Simulation summary

When Ba<sub>3</sub>YTi<sub>2</sub>O<sub>8</sub> (No. 2) is calculated with r²SCAN+U, the mean Bader charge (Ba) is 1.54 e, the mean Bader charge (Y) is 2.20 e, the mean Bader charge (Ti) is 2.10 e and the mean Bader charge (O) is -1.38 e.
When BaY<sub>2</sub>Mg<sub>3</sub> (No. 123) is calculated with r2SCAN meta-GGA, the mean Bader charge (Ba) is 0.84 e, the mean Bader charge (Y) is 0.96 e and the mean Bader charge (Mg) is -0.92 e.
We ran r²SCAN+U on Ni<sub>2</sub>HTeO<sub>6</sub> (No. 1) and found that its mean Bader charge (Ni) is 1.44 e, its mean Bader charge (H) is 0.63 e, its mean Bader charge (Te) is 3.37 e and its mean Bader charge (O) is -1.15 e.
We ran r²SCAN+U on Ce<sub>3</sub>CmV<sub>4</sub>O<sub>16</sub> (No. 21) and found that its mean Bader charge (Ce) is 2.25 e, its mean Bader charge (Cm) is 2.24 e, its mean Bader charge (V) is 2.28 e and its mean Bader charge (O) is -1.13 e.
When Sr<sub>2</sub>Au<sub>4</sub>In<sub>3</sub>Al (No. 115) is calculated with r2SCAN meta-GGA, the mean Bader charge (Sr) is 1.45 e, the mean Bader charge (Au) is -1.33 e, the mean Bader charge (In) is 0.38 e and the mean Bader charge (Al) is 1.28 e.
When TiFe6Ge6 (P6/mmm) is calculated with r2SCAN meta-GGA, the mean Bader charge (Ti) is 1.35 e, the mean Bader charge (Fe) is 0.15 e and the mean Bader charge (Ge) is -0.38 e.
We ran r2SCAN meta-GGA on LaScZnGa (No. 216) and found that its mean Bader charge (La) is 1.14 e, its mean Bader charge (Sc) is 1.40 e, its mean Bader charge (Zn) is -1.03 e and its mean Bader charge (Ga) is -1.51 e.
When Ba<sub>2</sub>FeInO<sub>6</sub> (No. 123) is calculated with r²SCAN+U, the mean Bader charge (Ba) is 1.60 e, the mean Bader charge (Fe) is 1.93 e, the mean Bader charge (In) is 2.00 e and the mean Bader charge (O) is -1.19 e.